First-principles data

Sc3C2 [R-3m] was studied in PET-OMat-S (machine-learned potential), where its energy relative to the P-3m1 structure equals 13.19 meV/atom.